Computed values

[r2SCAN meta-GGA] MnPt2Al in Cmmm (remark: not the ground state): incompressibility = 193 GPa